Calculated properties

In6PNAs2Sb2 in Cm, no. 8 by LAK (remark: doubtful: it includes the strain energy of another functional's geometry) -> mixing enthalpy with respect to Cm In3PAsSb and Cm In3NAsSb 2.833 meV/atom